Simulation summary

tetragonal Ge3C (P-4m2) / HSE06 (remark: doubtful: it includes the strain energy of another functional's geometry) / ΔE_mix vs. Fd-3m Ge and Fd-3m C: 564.6 meV per atom